Simulation summary

one CH₄ molecule on free-standing nanoporous graphene (one C6 ring removed, 6 pore-edge C atoms replaced by O), at the saddle point for passage through the sheet
functional: r²SCAN+rVV10
maximum atomic displacement in the sheet: 0.08 Å
strain energy of the sheet: 0.05 eV
total magnetization: 0.00 Bohr magnetons